Simulation summary

ThRuIn (space group #12) / DFT-r2SCAN / magnitude of the Ru quadrupole coupling constant: 221 MHz / highest ν_NQR(Ru): 62.9 MHz / V_zz at the In nucleus: 11.0 ×10²¹ V/m² / η of the EFG at In: 0.87 / magnitude of the In quadrupole coupling constant: 205 MHz / highest ν_NQR(In): 32.0 MHz